Simulation summary

tetragonal PbTiO3 (space group P4mm), C on O's site, on the 2c site with 2 Ti neighbours at a mean 1.97 Å; HSE06 (remark: the host's gap is unsure); charge-state transition level (4+/2-) referenced to the VBM: 1.85 eV; charge-state transition level (4+/2-) under the CBM: 1.30 eV
the reaction Ta(CH3)3Cl2* + Al(CH3)2Cl* → Ta(CH3)3Cl* + Al(CH3)2Cl2* on Al-terminated Al3Ta(110); r2SCAN+rVV10//rev-vdW-DF2 (remark: the same calculation in rev-vdW-DF2 missed its lab check; an adsorbed state has a lower form, perhaps behind a barrier; only an estimate, as no saddle converged; further bonds break past the saddle); barrier height from the separately adsorbed reactants: 1.10 eV
GaAs (F-43m) with Te on 1.56% of the As sites (3.4×10²⁰ cm⁻³), periodic array of neutral dopants, at the undoped r2SCAN lattice, no spin-orbit coupling; LAK on r2SCAN geometries (remark: the same calculation in HSE06 missed its lab check); Moss–Burstein shift from rigid-band filling of the pure host to the same electron concentration: 0.524 eV; optical mass for the same number of electrons added to the frozen bands of the undoped host: 0.191 m₀; unscreened Drude plasma frequency of the pure host with equivalent rigid-band electron doping: 1.58 eV
LaPd5 (space group P6/mmm), r2SCAN structure; LAK + Boltzmann transport with a constant mean free path (remark: the same calculation in r2SCAN missed its lab check); single-band carrier concentration at 295 K from the absolute value of the mean R_H: 2.98 ×10²² cm⁻³; μ_Hall/ℓ (T = 295 K, MFP ℓ in nm): 1.74 cm² V⁻¹ s⁻¹
InGaZnO4 (space group P2/m), interstitial O, Ga and Zn ordered in rows, charge -2, atom: Ga with 5 O at 1.87 to 1.98 Å, 1.9 Å from the defect; r²SCAN; net Bader charge on Ga in the ground state: 1.91 e; defect-induced change in the Bader charge on gallium: -0.02 e
oxygen interstitial defect in amorphous In-Ga-Zn oxide of metal composition In:Ga:Zn = 1:3:6, at a site where it rests at charge 0 as a peroxide ion, with O bonded to Ga at 1.93 Å, Ga at 1.95 Å, and O bonded to Zn at 1.97 Å, Zn at 2.05 Å; HSE06 (relaxed in HSE06) (remark: a learned potential made the glass; not checked against measurements, and a related check on crystals missed; the RPA puts such levels lower in energy; one site in one model); charge-state transition level (0/2-) under the CBM: 1.22 eV
wurtzite-structure Al0.83Sc0.17N with 8.33% of its cation sites occupied by Ga, stress-free, one quasi-random Al36Sc8Ga4N48 cell; HSE06 on r2SCAN+rVV10 geometries (remark: this method missed its lab check); theoretical energy gap (counting any defect levels): 5.10 eV
clean Ru(0001) surface, C atom (bonded to H, 2 C and Ru, and to 2 Ru of the surface) of intact adsorbed (benzene)(1,3-cyclohexadiene)ruthenium, coverage 0.99 per nm²; RPBE ΔSCF on r2SCAN+rVV10 geometries (remark: not checked against measurements; partly dissociated, with a bond stretched by over 18%; at best metastable, as a reacted form is lower); core-level C 1s binding-energy shift (relative to C bonded to H, 2 C and Ru in gaseous Ru(C6H6)(chd), 1.42, 1.43 and 2.13 Å from its heavy neighbours, after adding the adsorbate-free surface's work function): -0.09 eV